| formula | functional | remark | activation energy including any defect formation (along [1-10]) [eV] | activation energy including any defect formation (along [11-2]) [eV] | activation energy in the easiest direction minus the bulk's [eV] | activation energy in the easiest direction minus the bulk's, plus the segregation energy [eV] |
|---|---|---|---|---|---|---|
| migration of Si along a Σ3 [11̄0](111) symmetric tilt grain boundary in fcc-Ir | DFT-PBEsol | the same calculation in r2SCAN missed its lab check | 3.28 | 3.28 | -0.33 | -0.46 |